We ran r2SCAN+rVV10 on Rb2KAsBr6 [Fm-3m] and found that its density of states effective mass for electrons is 1.4 m0, its CB effective density of states at 300 K is 4e+19 cm⁻³, its splitting between the lowest and second-lowest conduction bands is 0.54 eV, its hole effective mass is 2.9 m0, its valence-band density-of-states effective mass is 8.4 m0 and its 300 K effective density of valence-band states NV is 6.1e+20 cm⁻³. We ran r2SCAN on BiGa2AlO6 [C2/c] and found that its density of states effective mass for electrons is 2.0 m0, its CB effective density of states at 300 K is 6.9e+19 cm⁻³, its splitting between the lowest and second-lowest conduction bands is 0.63 eV, its hole effective mass is 1.6 m0, its valence-band density-of-states effective mass is 2.2 m0 and its 300 K effective density of valence-band states NV is 8.3e+19 cm⁻³. When Lu2NiTiO6 [R-3] is calculated with r2SCAN+U, the density of states effective mass for electrons is 9.5 m0, the CB effective density of states at 300 K is 7.4e+20 cm⁻³, the energy offset of the next same-spin conduction band is 0.01 eV, the hole effective mass is 2.6 m0, the valence-band density-of-states effective mass is 2.7 m0 and the 300 K effective density of valence-band states NV is 1.1e+20 cm⁻³. We ran r2SCAN+U on Sc2V2O7 [C2/m] and found that its density of states effective mass for electrons is 2.1 m0, its CB effective density of states at 300 K is 7.5e+19 cm⁻³, its energy offset of the next same-spin conduction band is 0.19 eV, its energy separation to the opposite-spin conduction band minimum is 1.23 eV, its hole effective mass is 2.9 m0 and its valence-band density-of-states effective mass is 2.8 m0. We ran r2SCAN on CaB6O10 [P2_1/c] and found that its density of states effective mass for electrons is 0.66 m0, its CB effective density of states at 300 K is 1.3e+19 cm⁻³, its splitting between the lowest and second-lowest conduction bands is 0.72 eV, its hole effective mass is 13 m0, its valence-band density-of-states effective mass is 13 m0 and its 300 K effective density of valence-band states NV is 1.2e+21 cm⁻³. When YBi3Mo2O12 [C2/c] is calculated with r2SCAN, the density of states effective mass for electrons is 5.6 m0, the CB effective density of states at 300 K is 3.3e+20 cm⁻³, the splitting between the lowest and second-lowest conduction bands is 0.00 eV, the hole effective mass is 4.2 m0, the valence-band density-of-states effective mass is 8.1 m0 and the 300 K effective density of valence-band states NV is 5.8e+20 cm⁻³. We ran r2SCAN+U on Li2MnSnCl6 [R3] and found that its density of states effective mass for electrons is 2.0 m0, its CB effective density of states at 300 K is 7.1e+19 cm⁻³, its energy offset of the next same-spin conduction band is 0.13 eV, its hole effective mass is 2.1 m0, its valence-band density-of-states effective mass is 2.0 m0 and its 300 K effective density of valence-band states NV is 7.1e+19 cm⁻³. When SrSO4 [Cmcm] is calculated with r2SCAN, the density of states effective mass for electrons is 0.51 m0, the CB effective density of states at 300 K is 9.1e+18 cm⁻³, the splitting between the lowest and second-lowest conduction bands is 1.96 eV, the hole effective mass is 5.0 m0, the valence-band density-of-states effective mass is 8.0 m0 and the 300 K effective density of valence-band states NV is 5.7e+20 cm⁻³. We ran r2SCAN+rVV10 on C11H15Cl2NO6 [P-1] and found that its density of states effective mass for electrons is 27 m0, its CB effective density of states at 300 K is 3.4e+21 cm⁻³, its splitting between the lowest and second-lowest conduction bands is 0.00 eV, its hole effective mass is 5.7 m0, its valence-band density-of-states effective mass is 6.1 m0 and its 300 K effective density of valence-band states NV is 3.8e+20 cm⁻³. When C14H14N2O6Sn [C2/c] is calculated with r2SCAN+rVV10, the density of states effective mass for electrons is 17 m0, the CB effective density of states at 300 K is 1.7e+21 cm⁻³, the splitting between the lowest and second-lowest conduction bands is 0.00 eV, the hole effective mass is 29 m0, the valence-band density-of-states effective mass is 15 m0 and the 300 K effective density of valence-band states NV is 1.5e+21 cm⁻³. We ran r2SCAN+rVV10 on AlAsS4 [P-42c] and found that its density of states effective mass for electrons is 1.3 m0, its CB effective density of states at 300 K is 3.6e+19 cm⁻³, its splitting between the lowest and second-lowest conduction bands is 0.38 eV, its hole effective mass is 1.5 m0, its valence-band density-of-states effective mass is 1.3 m0 and its 300 K effective density of valence-band states NV is 3.8e+19 cm⁻³. When KAu(SO4)2 [C2/c] is calculated with r2SCAN, the density of states effective mass for electrons is 9.7 m0, the CB effective density of states at 300 K is 7.6e+20 cm⁻³, the splitting between the lowest and second-lowest conduction bands is 0.21 eV, the hole effective mass is 5.2 m0, the valence-band density-of-states effective mass is 6.9 m0 and the 300 K effective density of valence-band states NV is 4.5e+20 cm⁻³. We ran r2SCAN on Ba3O(CO4) [I4/mcm] and found that its density of states effective mass for electrons is 1.5 m0, its CB effective density of states at 300 K is 4.7e+19 cm⁻³, its splitting between the lowest and second-lowest conduction bands is 0.00 eV, its hole effective mass is 1.5 m0, its valence-band density-of-states effective mass is 5.6 m0 and its 300 K effective density of valence-band states NV is 3.3e+20 cm⁻³. When C11H10BF2IN2 [P-1] is calculated with r2SCAN+rVV10, the density of states effective mass for electrons is 6.8 m0, the CB effective density of states at 300 K is 4.4e+20 cm⁻³, the splitting between the lowest and second-lowest conduction bands is 0.03 eV, the hole effective mass is 7.9 m0, the valence-band density-of-states effective mass is 8.6 m0 and the 300 K effective density of valence-band states NV is 6.3e+20 cm⁻³. We ran r2SCAN+rVV10 on MgZn3Te4 [I-42m] and found that its density of states effective mass for electrons is 0.15 m0, its CB effective density of states at 300 K is 1.4e+18 cm⁻³, its splitting between the lowest and second-lowest conduction bands is 0.63 eV, its hole effective mass is 0.59 m0, its valence-band density-of-states effective mass is 1.8 m0 and its 300 K effective density of valence-band states NV is 6.1e+19 cm⁻³. We ran r2SCAN on MgPdF6 [R-3] and found that its density of states effective mass for electrons is 16 m0, its CB effective density of states at 300 K is 1.5e+21 cm⁻³, its splitting between the lowest and second-lowest conduction bands is 0.06 eV, its hole effective mass is 4.4 m0, its valence-band density-of-states effective mass is 10 m0 and its 300 K effective density of valence-band states NV is 8.1e+20 cm⁻³. We ran r2SCAN on Li4MnSi2S7 [Cc] and found that its density of states effective mass for electrons is 12 m0, its CB effective density of states at 300 K is 1e+21 cm⁻³, its energy offset of the next same-spin conduction band is 0.01 eV, its hole effective mass is 14 m0, its valence-band density-of-states effective mass is 10 m0 and its 300 K effective density of valence-band states NV is 8.1e+20 cm⁻³. When SrLaAsO [Pmc21] is calculated with r2SCAN+rVV10, the density of states effective mass for electrons is 0.35 m0, the CB effective density of states at 300 K is 5.2e+18 cm⁻³, the splitting between the lowest and second-lowest conduction bands is 1.01 eV, the hole effective mass is 0.37 m0, the valence-band density-of-states effective mass is 1.3 m0 and the 300 K effective density of valence-band states NV is 3.6e+19 cm⁻³. We ran r2SCAN+rVV10 on Ba2ZnSe3 [Pnma] and found that its density of states effective mass for electrons is 0.58 m0, its CB effective density of states at 300 K is 1.1e+19 cm⁻³, its splitting between the lowest and second-lowest conduction bands is 0.00 eV, its hole effective mass is 1.1 m0, its valence-band density-of-states effective mass is 1.5 m0 and its 300 K effective density of valence-band states NV is 4.5e+19 cm⁻³. When Cs4NdAc3S8 [R-3m] is calculated with r2SCAN+rVV10, the density of states effective mass for electrons is 0.85 m0, the CB effective density of states at 300 K is 2e+19 cm⁻³, the splitting between the lowest and second-lowest conduction bands is 0.02 eV, the hole effective mass is 1.9 m0, the valence-band density-of-states effective mass is 6.2 m0 and the 300 K effective density of valence-band states NV is 3.9e+20 cm⁻³. When Fe2TiO4 [C2/c] is calculated with r2SCAN+U, the density of states effective mass for electrons is 1.1 m0, the CB effective density of states at 300 K is 2.8e+19 cm⁻³, the energy offset of the next same-spin conduction band is 0.39 eV, the energy separation to the opposite-spin conduction band minimum is 0.10 eV, the hole effective mass is 4.9 m0 and the valence-band density-of-states effective mass is 3.8 m0. When Sr2MnTiO6 [P4/mmm] is calculated with r2SCAN+U, the density of states effective mass for electrons is 0.88 m0, the CB effective density of states at 300 K is 2.1e+19 cm⁻³, the energy offset of the next same-spin conduction band is 0.50 eV, the hole effective mass is 1.9 m0, the valence-band density-of-states effective mass is 5.2 m0 and the 300 K effective density of valence-band states NV is 2.9e+20 cm⁻³. We ran r2SCAN on YBi(AsO4)2 [I-4m2] and found that its density of states effective mass for electrons is 1.0 m0, its CB effective density of states at 300 K is 2.7e+19 cm⁻³, its splitting between the lowest and second-lowest conduction bands is 1.57 eV, its hole effective mass is 0.75 m0, its valence-band density-of-states effective mass is 1.8 m0 and its 300 K effective density of valence-band states NV is 6.1e+19 cm⁻³. We ran r2SCAN on Na6MgO4 [P6_3mc] and found that its density of states effective mass for electrons is 0.41 m0, its CB effective density of states at 300 K is 6.5e+18 cm⁻³, its splitting between the lowest and second-lowest conduction bands is 2.79 eV, its hole effective mass is 14 m0, its valence-band density-of-states effective mass is 19 m0 and its 300 K effective density of valence-band states NV is 2.1e+21 cm⁻³. When Li2VOF4 [Cc] is calculated with r2SCAN+U, the density of states effective mass for electrons is 9.8 m0, the CB effective density of states at 300 K is 7.7e+20 cm⁻³, the energy offset of the next same-spin conduction band is 0.00 eV, the energy separation to the opposite-spin conduction band minimum is 0.80 eV, the valence-band density-of-states effective mass is 26 m0 and the 300 K effective density of valence-band states NV is 3.3e+21 cm⁻³. When C12H16Cl2CuN4O4 [P2_1/c] is calculated with r2SCAN+rVV10, the density of states effective mass for electrons is 17 m0, the CB effective density of states at 300 K is 1.8e+21 cm⁻³, the energy offset of the next same-spin conduction band is 0.00 eV, the energy separation to the opposite-spin conduction band minimum is 0.48 eV, the valence-band density-of-states effective mass is 14 m0 and the 300 K effective density of valence-band states NV is 1.3e+21 cm⁻³. When Fr2LiPuI6 [Fm-3m] is calculated with r2SCAN+rVV10, the density of states effective mass for electrons is 8.8 m0, the CB effective density of states at 300 K is 6.6e+20 cm⁻³, the energy offset of the next same-spin conduction band is 0.00 eV, the valence-band density-of-states effective mass is 20 m0, the 300 K effective density of valence-band states NV is 2.2e+21 cm⁻³ and the separation of the two highest valence bands in the VBM spin channel is 0.20 eV. When β-glycine (C2H5O2N) is calculated with r2SCAN+rVV10, the density of states effective mass for electrons is 6.7 m0, the CB effective density of states at 300 K is 4.3e+20 cm⁻³, the splitting between the lowest and second-lowest conduction bands is 0.00 eV, the hole effective mass is 4.1 m0, the valence-band density-of-states effective mass is 10 m0 and the 300 K effective density of valence-band states NV is 7.9e+20 cm⁻³. We ran r2SCAN+rVV10 on Al2(SO4)(OH)3Cl·6H2O [C2/c] and found that its density of states effective mass for electrons is 0.50 m0, its CB effective density of states at 300 K is 8.9e+18 cm⁻³, its splitting between the lowest and second-lowest conduction bands is 1.98 eV, its hole effective mass is 18 m0, its valence-band density-of-states effective mass is 16 m0 and its 300 K effective density of valence-band states NV is 1.5e+21 cm⁻³. We ran r2SCAN on B4C [Cm] and found that its density of states effective mass for electrons is 1.8 m0, its CB effective density of states at 300 K is 6.1e+19 cm⁻³, its splitting between the lowest and second-lowest conduction bands is 0.38 eV, its hole effective mass is 0.58 m0, its valence-band density-of-states effective mass is 0.64 m0 and its 300 K effective density of valence-band states NV is 1.3e+19 cm⁻³. We ran r2SCAN on NaCa2LaO4 [P2/m] and found that its density of states effective mass for electrons is 0.92 m0, its CB effective density of states at 300 K is 2.2e+19 cm⁻³, its splitting between the lowest and second-lowest conduction bands is 1.65 eV, its hole effective mass is 1.5 m0, its valence-band density-of-states effective mass is 3.7 m0 and its 300 K effective density of valence-band states NV is 1.8e+20 cm⁻³. We ran r2SCAN on Ir2S3 [Pbcn] and found that its density of states effective mass for electrons is 2.2 m0, its CB effective density of states at 300 K is 8.2e+19 cm⁻³, its splitting between the lowest and second-lowest conduction bands is 0.00 eV, its hole effective mass is 1.0 m0, its valence-band density-of-states effective mass is 1.2 m0 and its 300 K effective density of valence-band states NV is 3.4e+19 cm⁻³.